DFT results

| Compound | Space group | Theory | Result |
|---|---|---|---|
| Cs₃HoTm₂Se₆ | C2/m | r²SCAN+rVV10 | electron mass (along b) 0.41 m_e; electron mass (along a) 0.41 m_e; electron mass (normal to the ab plane) 0.54 m_e |
| ordered YTaGe₀.₅Si₀.₅ | P4mm | r2SCAN meta-GGA | states at the Fermi level per eV per atom of its element (Y 4d) 0.38; states at the Fermi level per eV per atom of its element (Ta 5d) 0.42; states at the Fermi level per eV per atom of its element (Ge 4s) 0.004; states at the Fermi level per eV per atom of its element (Ge 4p) 0.060; states at the Fermi level per eV per atom of its element (Si 3p) 0.056 |
| GdVO₂(SeO₃)₂ | P2₁/m | r2SCAN meta-GGA | hole mass (along b) 0.61 m_e; hole mass (along a) 1.0 m_e |
| LaI₂F | R3m | r²SCAN shifted to the HSE06 gap + SOC | onset of direct absorption at 1 per μm 3.45 eV; calculated onset above band gap 0.06 eV; onset of direct absorption at 10 per μm 4.10 eV; direct absorption at 589 nm 0.00 per μm; efficiency of an ideal solar cell 0.5 μm thick by direct absorption 1.5 % |